Calculated properties

Compound  System  Method  Remark  Result
excess carbon atom in a-Ta2N  in one cell, at the most stable site, with nearby atoms Ta 2.18, Ta 2.21, Ta 2.29, Ta 2.41, Ta 2.43, Ta 2.53, Ta 2.73 Å away, without zero-point energy  PBEsol on rescaled r²SCAN geometries  not checked against measurements; a most stable site has a host atom moved to another place, and a lower one may have been missed; a learned potential made the glass  Es at the most stable site per atom (diamond reference) -1.26 eV
excess boron atom in a-Ti37Al27C36  in one cell, at the most stable site, with nearby atoms C 1.63, Ti 2.32, Ti 2.35, Ti 2.36, Ti 2.38, Ti 2.43, Ti 2.48 Å away, without zero-point energy  r2SCAN  not checked against measurements; a most stable site has a host atom moved to another place, and a lower one may have been missed; a learned potential made the glass  per-atom solution energy at the ground-state site, relative to α-rhombohedral boron -1.03 eV